DFT results

According to r2SCAN+rVV10 with HSE06 band edges, HfS2 on WSTe (remark: unreliable, as it has next to no gap) has a CBO (top layer relative to the bottom layer) of -1.332 eV.